Computed values

| Formula | Space group | Theory | Energy of formation [eV per atom] |
|---|---|---|---|
| LiMgGe | F-43m | DFT (PBEsol) | -0.17 |
| Pa4Ge3 | I-43d | r2SCAN meta-GGA | -0.41 |
| WNa2S4 | I-42m | r2SCAN+rVV10 | -0.93 |
| Al2RhMg6 | P-62m | r2SCAN meta-GGA | -0.16 |
| Pb7TlS8 | Fm-3m | DFT (PBEsol) | -0.50 |
| NbLiB4 | Immm | DFT (PBE) | -0.44 |
| Ba3SrB8S16 | P422 | r2SCAN meta-GGA | -1.12 |
| NiBaNaGe | Cmcm | r2SCAN meta-GGA | -0.37 |
| Os3YB2 | P6/mmm | r2SCAN meta-GGA | -0.37 |
| SnSrSe2 | Pmn21 | r2SCAN+rVV10 | -1.38 |
| Li7Ge2 | P-3m1 | r2SCAN meta-GGA | -0.35 |
| CI4 | I-42m | r2SCAN+D4 | 0.55 |
| PdPtHfS6 | P312 | optB86b-vdW | -0.69 |
| SnAlCu2Li4 | P-4m2 | r2SCAN meta-GGA | -0.25 |
| AuBiS2 | R-3m | r2SCAN+D4 | -0.24 |
| CaPtAs | P-6m2 | r2SCAN meta-GGA | -1.14 |